{"compound": "WMoN2", "space_group": "P-3m1", "method": "revTPSS", "density of states N(E) averaged over approximately E_F ± 0.2 eV [states/eV per atom]": 0.450, "mean Fermi velocity ⟨v_F⟩ [10⁵ m/s]": 7.184}